Calculated properties

[r²SCAN ΔSCF on r²SCAN+rVV10 geometries] NH₂/NH-terminated β-Si₃N₄(0001) with 6.0 NH₂ nm⁻² and 6.0 NH nm⁻², surface N atom (bonded to 2 H and Si, and to Zr of the adsorbate; donating an H bond to N; level with the adsorbate-free surface's top heavy atom) beside intact adsorbed ZrCl4, coverage = 0.67/nm2 (remark: its lab check passed, but had no case like this): core-level N 1s binding energy (from the vacuum level of the adsorbate-free surface, calibrated to one measured line) = 402.63 eV, core-level N 1s binding-energy shift (relative to the substrate's own line) = 2.21 eV, initial-state part of the N 1s shift (relative to the substrate's own line) = 1.70 eV, final-state (screening) part of the N 1s shift (relative to the substrate's own line) = 0.51 eV
[PBEsol ΔSCF on r²SCAN+rVV10 geometries] amorphous SiO₂ with 4.1 OH groups/nm², N atom (in C11H24N3Zr; bonded to 2 C and Zr; N-C 1.44 Å, N-Zr 2.08 Å) of reacted ZrCp(NMe2)3 (turned into C11H24N3Zr (with H from the slab, on O)), coverage = 0.69/nm2 (remark: its lab check passed, but had no case like this; one small patch, and a learned potential made the glass; the surface is metastable, as it has a lower form; other products may be lower): core-level N 1s binding energy (from the vacuum level of the adsorbate-free surface, calibrated to one measured line) = 402.50 eV